orthorhombic Ba₂In₅Ga₃ (C222)
functional: HSEsol
mean density of states in a window of roughly ±0.4 eV centred on EF: 0.225 states/eV per atom

Nb2Co3Ir3 (Fmmm)
functional: HSE06
mean density of states in a window of roughly ±0.4 eV centred on EF: 0.327 states/eV per atom
energy of mixing ΔE_mix (reference states: NbIr₃ and NbCo₃, both in space group Pm3̄m): 16.57 meV per atom

Ga2S2Te, I substituting for Te in a sheet, 1 in 12
functional: rev-vdW-DF2
mean density of states in a window of roughly ±0.4 eV centred on EF: 0.257 states/eV per atom

Heusler-type Mn₃Si, rhenium on the manganese site (next to 4 Mn and 4 Si), 1 in 24
functional: r2SCAN
mean density of states in a window of roughly ±0.4 eV centred on EF: 0.664 states/eV per atom
spin polarization P close to the Fermi level: 22.20 %
net spin magnetisation per cell: 55.7 Bohr magnetons
largest on-site spin moment: 2.936 Bohr magnetons